First-principles data

At the r2SCAN+SOC level, the neutral point defect H(i) in GaInCa2N2 [#99] (pure-element reservoirs, 24-atom supercell) (remark: doubtful: it includes the strain energy of another functional's geometry) shows a formation enthalpy of -0.37 eV.

At the PBEsol level, the (010) face of Al2GaIn2As5 [#44] (4.1-Å-thick slab) shows a surface energy per unit area of 0.56 J/m^2.

According to HSE06, the point defect Cu(Pt) (site 1 of 4) in SnZn2Pt9 [#123] (1 out of 18) has a density of states within about 0.4 eV of the Fermi energy of 0.491 states/eV per atom.

According to BEEF-vdW, the (110) surface of IrPdCuGa [F-43m] (10.6 Å film) has a density of states within about 0.2 eV of the Fermi energy of 0.539 states/eV per atom.

According to r2SCAN+rVV10, the (110) face of LuYS3 [#63] (10.7-Å-thick slab) has a surface energy per unit area of 1.26 J/m^2.

Experimentally, undoped MgSiO3 (enstatite, Pbca) has a band gap of 8.8 eV (300 K, normal-incidence specular reflectance). According to r2SCAN+rVV10, the point defect Fe(Si) in akimotoite (MgSiO3) (doped with 12.5% iron) (remark: doubtful: the run may have ended in a false, metastable or unconverged electronic or spin state) has a computed largest spacing between adjacent energy levels near the Fermi level of 2.607 eV and a computed HOMO-LUMO gap of 0.000 eV.

At the HSEsol level, the neutral point defect Va(Ti) (13-fold site) in Bi2NiTi6 [#157] (27 atoms per supercell) shows a density of states within about 0.4 eV of the Fermi energy of 0.706 states/eV per atom.

According to PBEsol, a (101) film of WSi (about 11 Å thick, with Ge for the outermost Si) has a computed band gap of 0.00 eV.

According to GAM, the (100) face of AlCo2U2 [#127] (3.5-Å-thick slab) (remark: doubtful) has a computed band gap of 0.00 eV.

At the HSE06+D3 level, a 2D slab of Ga4TeS3 [#8] (thickness of 2 layers) shows a mean nearest-neighbor separation of 2.377 Å, a thickness between the outermost atoms of 13.17 Å and an average layer spacing d_avg of 8.254 Å.

At the r2SCAN level, a sheet of Sn4Se3S5 (remark: doubtful) shows an ionization potential (IP) of 6.59 eV.

According to PBEsol, LaHfAu2Ga2 [P-6m2] has a lowest zone-center optical phonon frequency (negative if imaginary) of 74.70 1/cm.